When Y_Mo in D019 MoCo3 (1/6 substitution) is calculated with PBEsol+DMFT, the largest lasting moment of a d shell in the paramagnet is 0.262 μB and the largest instantaneous moment of a d shell is 1.772 μB.
When Ba4MgSn (P4/mmm) is calculated with PBEsol, the density of states within about 0.4 eV of the Fermi level is 0.998 states/eV per atom.
We ran r²SCAN on a neutral Ni interstitial in Pd3NiSe4 (P42/m) (32-atom cell) (remark: doubtful: the average over energy may be far from the value at the Fermi level itself, and can even change the other way) and found that its density of states within about 0.4 eV of the Fermi level is 0.362 states/eV per atom.
When the (10-10) face of AuInBi (P63mc) (7.8 Å thick film) is calculated with LDA (remark: doubtful: it includes the strain energy of another functional's geometry), the surface energy is 0.59 J/m2.